Crystal, Symmetry, System, measured, Method, Result
Ag4Ba4H2Pd9, R-3m, NSP calculation, -, r²SCAN, density 8.36 g/cm³; cohesive energy 3.66 eV/atom; states at Fermi level 0.25 per eV per atom
AuLaSi, P-6m2, -, -, r2SCAN+rVV10, density 8.69 g/cm³; energy above competing phases 13 meV/atom; cohesive energy 5.21 eV/atom; states at Fermi level 0.56 per eV per atom
DyNi12B6, R-3m, -, -, r²SCAN, density 8.28 g/cm³; energy above competing phases -28 meV/atom; states at Fermi level 0.47 per eV per atom
Ac2CsTe3, P-3m1, -, -, r²SCAN, density 6.20 g/cm³; energy above competing phases 9 meV/atom; cohesive energy 4.20 eV/atom; states at Fermi level 0.30 per eV per atom
HgGaIO6, P312, -, -, r2SCAN+rVV10, density 7.35 g/cm³; energy above competing phases -27 meV/atom; cohesive energy 3.36 eV/atom
SrBeSi, Imma, -, -, r²SCAN, density 3.15 g/cm³; cohesive energy 3.58 eV/atom; states at Fermi level 0.324 per eV per atom
Ge2Ru2Ti, P4/mmm, -, -, r²SCAN, density 8.53 g/cm³; energy above competing phases 143 meV/atom; cohesive energy 5.48 eV/atom; states at Fermi level 0.15 per eV per atom
K6CdO4, P63mc, -, -, r²SCAN, density 3.18 g/cm³; energy above competing phases -28 meV/atom; cohesive energy 2.86 eV/atom
monoclinic Li2O3Ti, -, -, density 3.42 g/cm³, r²SCAN, density 3.46 g/cm³; energy above competing phases -56 meV/atom; cohesive energy 5.60 eV/atom
Al5CuNd3, Imma, -, -, r²SCAN, density 5.60 g/cm³; energy above competing phases 12 meV/atom; states at Fermi level 0.51 per eV per atom
Bi2Nb3Rh2, I4/mmm, -, -, r2SCAN+rVV10, density 10.39 g/cm³; cohesive energy 5.41 eV/atom; states at Fermi level 0.631 per eV per atom
INZr, R-3m, -, "INZr (FeOCl type, Pmmn): density 5.31 g/cm³ (X-ray density, X-ray powder diffraction)", r2SCAN+D4, density 6.03 g/cm³; energy above competing phases 25 meV/atom
InMo2O8Rb, P-3m1, -, -, r²SCAN, density 3.83 g/cm³; energy above competing phases 7 meV/atom; cohesive energy 5.23 eV/atom
ordered RhSn0.5Ge0.5, Pmmn, NSP calculation, -, r²SCAN, density 9.61 g/cm³; cohesive energy 5.05 eV/atom; states at Fermi level 0.287 per eV per atom
B2BaRh2, I4/mmm, -, -, r²SCAN, density 6.93 g/cm³; energy above competing phases -62 meV/atom; cohesive energy 5.64 eV/atom; states at Fermi level 0.22 per eV per atom
I3LiMg, C2/m, -, -, r2SCAN+rVV10, density 4.33 g/cm³; cohesive energy 2.80 eV/atom